Simulation summary

AlIn2Tl3Se6 (#140), (100) surface plane
functional: r²SCAN+rVV10
surface energy γ: 0.33 J/m^2

CoLaGe (#129), spin polarisation off
functional: DFT-r2SCAN
D_calc: 7.25 g/cm3
atomization energy per atom: 4.72 eV atom⁻¹
N(EF): 0.732 per eV per atom